Task: estimate the hybrid DFT (HSE06) result for Cs2CoSeSF (space group P3m1).
Answer: energy of mixing from Cs2CoS2F and Cs2CoSe2F in the P-3m1 structure 2.658 meV/atom